Simulation summary

Formula; Case; Method; Remark; Result
Ga vacancy with added 2 H near the interface of amorphous SiO2 on amorphous InGaZnO4 (model 2); d_int = 2.4 Å (in a-InGaZnO4, from interface #1); TASK; "one site in one model; a metastable level in HSE06; the defect moves or rebonds away from this site; includes a wider rearrangement of the stack; the same calculation in HSE06 missed its lab check"; "E(+3/+2) − E_V, with E_V of amorphous InGaZnO4 0.47 eV; E(+2/+1) − E_V, with E_V of amorphous InGaZnO4 0.31 eV; E(+1/0) − E_V, with E_V of amorphous InGaZnO4 0.87 eV"
an O vacancy with 2 N in place of 2 O beside it near the interface of amorphous Al2O3 on amorphous InGaZnO4; 0.4 Å into the amorphous Al2O3 from interface 2; TASK; "one site in one model; a nearby site is lower; a lower state of another sort isn't counted; includes a wider rearrangement of the stack; an unsure charge correction; the same calculation in HSE06 missed its lab check"; E(+4/+3) − E_V, with E_V of amorphous InGaZnO4 1.01 eV